When a Ga atom (bonded to 4 O; 3.04 Å from the defect) at interstitial H (charge +1; as a hydroxyl; nearest metals Ga at 2.5 Å, Zn at 2.5 Å, Zn at 2.5 Å, Zn at 2.6 Å and Ga at 3.0 Å) in InGaZnO4 in the amorphous state is calculated with LAK on r²SCAN geometries (remark: such values missed their lab check; a learned potential made the glass), the gallium-71 quadrupolar coupling C_Q is 20.7 MHz.